orthorhombic PbTiO3 (Amm2) by PBE0 -> computed bandgap energy 3.75 eV
trigonal Ga3P2As (P3m1), +1.6% (0001) biaxial strain by PBE+D3 -> computed bandgap energy 1.09 eV
cubic Cr4AlS8 (F-43m) by BLYP -> computed bandgap energy 0.00 eV
monoclinic HgZn3S4 (Pm), +3% (010) biaxial strain, out-of-plane dimension fixed by HSE06@PBE -> computed bandgap energy 1.85 eV
orthorhombic BeZnSeTe (Pmm2), +3.6% (100) biaxial strain by GW (G0W0@PBE) -> computed bandgap energy 1.98 eV
monoclinic SnGeSi8C10 (Pm) by HSE06@PBE -> computed bandgap energy 1.94 eV
K2TeO3 (P-3) by HSE06@PBE -> computed bandgap energy 4.75 eV
cubic Li2RbBiI6 (Fm-3m) by PBE -> computed bandgap energy 2.38 eV